crystal	space group	method	remark	result
monoclinic Cu2 Ge3 O8	#12	PBEsol	not the ground state	VRH shear modulus G 72.54 GPa; modulus of elasticity (Hill average) 187.5 GPa; highest Γ-point phonon frequency of the simulation cell 701.0 cm^-1; Poisson's ratio (Voigt–Reuss–Hill average) 0.293; longitudinal sound velocity vl (polycrystalline) 6.516 km/s; S-wave velocity of the polycrystalline material 3.527 km/s
monoclinic Bi3 Cs3 S1 Se3 Te2	#8	r2SCAN+D3(BJ)-ATM	doubtful: it includes the strain energy of another functional's geometry	heat of formation -0.85 eV per atom